r²SCAN+rVV10 run on rhombohedral Bi2Te3, Mg-on-Bi substitution finished: Bader charge of the Mg atom (defect charge -1) = 1.61 e
r²SCAN+rVV10 run on MgF2 (110), top Mg atom (originally bonded to 5 F) carrying 2 CH3COO (the surface has 2 F fewer), surface unit cell of 1.58 nm² (remark: a state may be metastable) finished: Bader charge of the Mg atom = 1.79 e, total Bader charge of the ligands = -1.74 e, outward displacement of the Mg atom = 0.15 Å, length of the Mg atom's shortest bond to the surface = 2.00 Å, number of the Mg atom's remaining bonds to the surface = 4